Simulation summary

[DFT (r2SCAN)] β-gallium sesquioxide, complex of a vacant gallium site and hydrogen in an interstitial position, Ga site in a shell of 4 O, mean radius 1.84 Å, charge states +2 and +1 with net moments of 2 μB and 1 μB respectively (remark: the same atoms are lower as another defect; the host also self-traps holes; such energies were too low in their lab check): optical ionization energy (vertical) for hole detrapping from charge +2 = 2.43 eV